Simulation summary

[HSE06] trigonal Rb3SrCd2F9 (P-3m1): theoretical lowest direct bandgap = 6.17 eV, theoretical SOC-corrected band gap = 6.16 eV
[r2SCAN+rVV10] monoclinic PtGa2I4Cl4 (C2/m): theoretical lowest direct bandgap = 1.91 eV, theoretical SOC-corrected band gap = 1.72 eV